DFT results

Cu2HgSnTe2Se2 (C2, monoclinic), hole-type charge carriers by r²SCAN + spin-orbit coupling (remark: The undoped crystal's own electrons and holes change the coefficient by 10 μV/K or more up to 10¹⁹ per cm³ at 300 K, up to 10²⁰ at 600 K and up to 10²⁰ at 900 K, and the second set's often at heavier doping and lower temperature too. Those values, of which some even have their sign reversed, hang on the overlap, and on giving electrons and holes the same relaxation time. r2SCAN can close a real gap. HSE06 gives these bands a gap of 0.27 eV) -> maximum power factor divided by relaxation time at room temperature 8.3 ×10¹⁰ W/(m K² s), maximum power factor divided by relaxation time at 600 K 28 ×10¹⁰ W/(m K² s), maximum power factor divided by relaxation time at 900 K 49 ×10¹⁰ W/(m K² s)
tetragonal Nb5Ge3, at a temperature of 300 K by r2SCAN meta-GGA -> phonon frequency below which 50% of the heat is carried 88 cm-1, phonon frequency below which 90% of the heat is carried 190 cm-1
Zn2(SeO3)F2 (Pnma, orthorhombic) by r2SCAN meta-GGA -> minimum Se–O interatomic distance 1.70 angstrom, minimum Zn–O interatomic distance 2.03 angstrom, minimum Zn–F interatomic distance 2.06 angstrom
MnSb3(PO4)6 (P1, triclinic) by r²SCAN+U and HSE06 (remark: signs depend on the cell's orientation) -> piezoelectric tensor component e11 -0.08 C/m2, piezoelectric tensor component e12 0.07 C/m2, piezoelectric tensor component e13 0.01 C/m2, piezoelectric tensor component e14 0.09 C/m2, piezoelectric tensor component e15 0.12 C/m2, piezoelectric tensor component e16 0.06 C/m2
MgCrF5 (C2/c, monoclinic) by r²SCAN+U (remark: has imaginary modes) -> phonon ω_min (imaginary modes negative) -51 cm-1, ω_max 751 cm-1, highest long-wavelength LO phonon frequency ωLO 751 cm-1
β-K2Te2 (P63/mmc) by HSE06 + spin-orbit coupling -> σ/τ (undoped, 600 K) 2.9e-05 ×10¹⁸ per Ω m s, σ/τ (undoped, 900 K) 0.0024 ×10¹⁸ per Ω m s
Ba2AgSbO6 (I4/m, tetragonal), conduction electrons by r²SCAN + spin-orbit coupling (remark: The undoped crystal's own electrons and holes change the coefficient by 10 μV/K or more up to 10¹⁸ per cm³ at 600 K and up to 10¹⁹ at 900 K, and the second set's often at heavier doping and lower temperature too. Those values hang on the gap, and on giving electrons and holes the same relaxation time. r2SCAN usually makes a gap too narrow. HSE06 gives these bands a gap of 1.86 eV) -> Seebeck coefficient at room temperature and a carrier concentration of 1e+18 cm⁻³ -778 μV K⁻¹, Seebeck coefficient at room temperature and a carrier concentration of 1e+19 cm⁻³ -580 μV K⁻¹, Seebeck coefficient at room temperature and a carrier concentration of 1e+20 cm⁻³ -382 μV K⁻¹, Seebeck coefficient at room temperature and a carrier concentration of 1e+21 cm⁻³ -186 μV K⁻¹
Rb2CoFeS4 (Fddd, orthorhombic), at a temperature of 300 K by r²SCAN+rVV10 (remark: These force constants put the top of the spectrum at 394 cm⁻¹, where frozen waves give 440, so the fit is doubtful) -> median speed of the phonons responsible for heat conduction along the easiest heat-flow direction 1.9 km s⁻¹, median lifetime of heat-carrying phonons along the direction of highest thermal conductivity 2.9 ps
β′-As2Te3 by r²SCAN+rVV10 (remark: has imaginary modes) -> phonon ω_min (imaginary modes negative) -63 cm-1, ω_max 208 cm-1
In2SnO5 (Cmcm, orthorhombic) by r2SCAN meta-GGA -> averaged In self-IFC 272 N/m, averaged Sn self-IFC 410 N/m, averaged O self-IFC 212 N/m
cubic KZnF3, conduction electrons by r²SCAN + spin-orbit coupling -> Seebeck coefficient at room temperature and a carrier concentration of 1e+18 cm⁻³ -394 μV K⁻¹, Seebeck coefficient at room temperature and a carrier concentration of 1e+19 cm⁻³ -204 μV K⁻¹, Seebeck coefficient at room temperature and a carrier concentration of 1e+20 cm⁻³ -64 μV K⁻¹
CoNb3S6 (P6_322, hexagonal) by r2SCAN meta-GGA -> αV/3 at 1000 K 10.3 ppm/K